Computed values

compound, symmetry, system, observed, functional, result
HfNbC₂, "P6̄m2, no. 187", -, -, PET-OMAD-S (machine-learned potential), elastic stiffness constant C44 14.58 GPa; isotropic Poisson ratio (VRH) 0.367
NiAs-type SnCu, P63/mmc, +2% uniaxial strain along [0001], "unstrained SnCu (NiAs type, P63/mmc): a = 4.198, c = 5.096 Å", GGA-PBEsol, length of lattice vector a 4.096 Å; c lattice constant 5.080 Å; calculated density 8.201 g/cm3; avg. NN distance rNN 2.612 Å; minimum distance from Sn to its nearest neighbors 2.684 Å; maximum distance from Sn to its first-shell neighbors 2.684 Å
ZrTiN, Pmn21, -, -, GGA-PBEsol, length of lattice vector a 3.143 Å; length of lattice vector b 5.150 Å; c lattice constant 5.146 Å; calculated density 6.105 g/cm3; avg. NN distance rNN 2.130 Å
Ti₂CuGa, "I4/mmm, no. 139", -, -, MACE-MPA-0 (machine-learned potential), shear modulus (VRH average) 46.54 GPa; Hill-averaged Young's modulus 122.2 GPa; elastic stiffness constant C11 152.3 GPa; elastic stiffness constant C12 70.19 GPa; elastic stiffness constant C13 97.79 GPa; elastic stiffness constant C33 145.8 GPa